Simulation summary

PBEsol+D3 run on In5GaSb5As in P3m1, trigonal finished: volume = 31.7 Å^3/atom
r2SCAN+D3(BJ) run on ZrNb2ReS8 in P3m1 finished: density ρ = 5.050 g/cm3, mean nearest-neighbour distance = 2.472 Å, unit-cell edge length a = 3.365 Å, c = 24.13 Å, average Re-site bond length (6 nearest neighbors) = 2.410 Å
DFT-PBEsol run on Sr2Ca2AsBiO in I4mm, tetragonal, (110) plane strained biaxially by -3% (remark: doubtful) finished: Im(ñ) at 589 nm = 0.785
PET-OMAD-S (machine-learned potential) run on Lu4Sb2BiAs in R3m, rhombohedral, R3m ordered phase, 30% dissimilar pairs (remark: doubtful: it relaxed to a cell whose proportions differ from the given one's by over 8%) finished: Hill shear modulus = 19.77 GPa, Young's modulus (Voigt–Reuss–Hill average) = 52.75 GPa, highest Gamma-point phonon wavenumber of the calculated cell = 153.4 cm⁻¹, energy measured from that of the R-3m ordering with an unlike-pair fraction of 40% = -0.570 meV atom⁻¹, isotropic Poisson ratio (VRH) = 0.334, polycrystalline longitudinal sound velocity = 2.878 km s⁻¹
DFT-r2SCAN run on Ti5C4N in Immm, orthorhombic, (010) plane strained biaxially by +0.75% finished: calculated electronic band gap = 0.00 eV
DFT-r2SCAN run on Hf3FeRh2 in P4/mmm, tetragonal finished: magnetization M = 0.22 μB per atom
r2SCAN+D3(BJ) run on C6H14O5 in C2, at 1.5 GPa finished: lowest ω_opt(Γ) (< 0 if imaginary) = 73.44 cm⁻¹
DFT (LDA) run on HfVS3Te in P3m1, trigonal, (0001) plane strained biaxially by -3% finished: DOS near EF (about ±0.2 eV) = 0.494 states/eV per atom, spin polarization near EF = 14.49 %, largest on-site spin moment = 0.889 μ_B
r2SCAN+rVV10 run on C12H11Cl3CoN6 in P-1, triclinic, at a pressure of 3 GPa finished: magnetization M = 0.09 μB per atom
DFT-r2SCAN run on MoWO6 in P4mm (remark: doubtful: two programs disagree under PBEsol) finished: lowest ω_opt(Γ) (< 0 if imaginary) = -228.8 cm⁻¹
DFT (LDA) run on C54 TiSi2 in Fddd, orthorhombic finished: DOS near EF (about ±0.2 eV) = 0.375 states/eV per atom
DFT-HSE06 run on CsNa2VO4 in I-42m, tetragonal finished: electron effective mass = 1.58 m₀